## the reaction Mo(CH3NCH2)(N(CH3)2)* → Mo(N(CH3)2)* + CH3NCH2* on Mo/Si-terminated tetragonal MoSi2(110)
r2SCAN+rVV10//rev-vdW-DF2 results
remark: the same calculation in rev-vdW-DF2 missed its lab check; the saddle has no imaginary mode on a rigid slab; a much lower path may exist
E$_{TS}$ − E$_{IS}$, with the adsorbed reactant as initial state: 1.62 eV

## breakdown of Zn(C$_2$H$_5$)$_2$* into Zn(C$_2$H$_5$)* and C$_2$H$_5$* on an Ru(0001) surface carrying a preadsorbed Zn layer of 15.7 atoms per nm², 1.02 nm² cell
RPBE//rev-vdW-DF2 results
remark: the reactant is unbound in this method, so this means little
E$_{TS}$ − E$_{IS}$, with the adsorbed reactant as initial state: 0.28 eV

## elementary step (CH3)2NNH2* → CH3N(CH2)NH2* + H* on CO-covered Mo(110) with 10.7 preadsorbed CO per nm², simulation cell of 1.12 nm² in the surface plane
optB88-vdW//rev-vdW-DF2 results
remark: the same calculation in rev-vdW-DF2 missed its lab check on clean surfaces' barriers; the barrier may be too high, as the path starts above the reactants' lowest state; further bonds break past the saddle
E$_{TS}$ − E$_{IS}$, with the adsorbed reactant as initial state: 1.04 eV
coverage-induced shift of the transition-state energy from its clean-surface value, both relative to the gas phase: 1.39 eV

## the reaction SiHI2* → SiHI* + I* on Si-terminated HfSi(210) (axes b < c < a)
RPBE//rev-vdW-DF2 results
remark: an adsorbate has partly split
E$_{TS}$ − E$_{IS}$, with the adsorbed reactant as initial state: 0.16 eV

## reaction C5H6* → C5H5* + H* on the Ir(100) surface
r2SCAN+rVV10//rev-vdW-DF2 results
remark: the same calculation in rev-vdW-DF2 missed its lab check
E$_{TS}$ − E$_{IS}$, with the adsorbed reactant as initial state: 0.27 eV
transition-state energy relative to the gas-phase reactant: -3.17 eV

## reaction CoCp(CO)2* → CoCp(CO)* + CO* on Si-terminated CoSi2(111) precovered with 2.0 (Cp) per nm², 1.49 nm² cell
r2SCAN+rVV10//rev-vdW-DF2 results
remark: the same calculation in rev-vdW-DF2 missed its lab check on clean surfaces' barriers; the layer rearranges into a higher form than its reference, and a lower one may exist; the search may have missed a lower arrangement of the layer
E$_{TS}$ − E$_{IS}$, with the adsorbed reactant as initial state: 0.77 eV
transition-state energy relative to the gas-phase reactant: -0.56 eV
coverage-induced shift of the transition-state energy from its clean-surface value, both relative to the gas phase: 0.11 eV

## Al(CH$_2$CHCH$_2$)* → Al* + CH$_2$CHCH$_2$* on the Al-terminated Ni$_2$Al$_3$(10-11) surface
RPBE//rev-vdW-DF2 results
E$_{TS}$ − E$_{IS}$, with the adsorbed reactant as initial state: 0.74 eV

## reaction SiH$_2$I$_2$* → SiH$_2$I* + I* on Ni/Si-terminated NiSi(111) precovered with 1.9 (EtCp) per nm², 1.54 nm² cell
RPBE//rev-vdW-DF2 results
remark: the reactant is unbound in this method, so this means little
E$_{TS}$ − E$_{IS}$, with the adsorbed reactant as initial state: 0.00 eV

## reaction TaCp2N* → TaCpN* + (Cp)* on N-terminated ε-TaN(10-11)
optB88-vdW//rev-vdW-DF2 results
remark: the same calculation in rev-vdW-DF2 missed its lab check; an adsorbate's ring lies on the surface, and has nearly left its metal
E$_{TS}$ − E$_{IS}$, with the adsorbed reactant as initial state: 0.22 eV

## bond scission of adsorbed Al(CH$_2$CHCH$_2$)(C$_2$H$_5$)$_2$ that gives Al(CH$_2$CHCH$_2$)(C$_2$H$_5$)* and C$_2$H$_5$* on the Al-terminated (100) surface of NiAl
optB88-vdW//rev-vdW-DF2 results
remark: the same calculation in rev-vdW-DF2 missed its lab check
E$_{TS}$ − E$_{IS}$, with the adsorbed reactant as initial state: 0.55 eV
transition-state energy relative to the gas-phase reactant: -2.34 eV

## reaction Al(EtCp)(CH3)2* → Al(EtCp)(CH3)* + CH3* on Al/Ru-terminated RuAl(110)
optB88-vdW//rev-vdW-DF2 results
remark: the same calculation in rev-vdW-DF2 missed its lab check; an adsorbate's ring lies on the surface, and has nearly left its metal; the top lies below the separated reactants or products
E$_{TS}$ − E$_{IS}$, with the adsorbed reactant as initial state: -0.01 eV

## Co(CH$_2$CHCH$_2$)(CO)$_3$* → Co(CH$_2$CHCH)(CO)$_3$* + H* on Co/Si-terminated CoSi(100) with 2.6 preadsorbed CH$_2$CHCH$_2$ per nm², 1.56 nm² cell
optB88-vdW//rev-vdW-DF2 results
remark: the same calculation in rev-vdW-DF2 missed its lab check on clean surfaces' barriers
E$_{TS}$ − E$_{IS}$, with the adsorbed reactant as initial state: 0.66 eV
coverage-induced shift of the transition-state energy from its clean-surface value, both relative to the gas phase: 0.53 eV

## reaction Rh(EtCp)(CO)2* → Rh(EtCp)(CO)* + CO* on Rh(111) precovered with 7.6 CO per nm², 1.57 nm² cell
r2SCAN+rVV10//rev-vdW-DF2 results
remark: the same calculation in rev-vdW-DF2 missed its lab check on clean surfaces' barriers; the slab's lower magnetic state isn't used
E$_{TS}$ − E$_{IS}$, with the adsorbed reactant as initial state: 0.03 eV
coverage-induced shift of the transition-state energy from its clean-surface value, both relative to the gas phase: 0.35 eV

## reaction AlHCl* → AlH* + Cl* on Al-terminated D023-ZrAl$_3$(110)
r2SCAN+rVV10//rev-vdW-DF2 results
remark: the same calculation in rev-vdW-DF2 missed its lab check
E$_{TS}$ − E$_{IS}$, with the adsorbed reactant as initial state: 0.30 eV

## the reaction Al(CH3CH(CH2)CH3)(Me-amd)* → Al(Me-amd)* + CH3CH(CH2)CH3* on Al/Cu-terminated η2-CuAl(001) (axes b < c < a), Me-amd: N,N'-dimethylacetamidinate
RPBE//rev-vdW-DF2 results
remark: a much lower path may exist
E$_{TS}$ − E$_{IS}$, with the adsorbed reactant as initial state: 0.93 eV

## dissociation of adsorbed SiCl$_2$I into adsorbed SiCl$_2$ and I on the Si/Ti-terminated Ti$_5$Si$_3$(0001) surface
rev-vdW-DF2 results
remark: this method missed its lab check; the program warned about an electronic state
E$_{TS}$ − E$_{IS}$, with the adsorbed reactant as initial state: 0.60 eV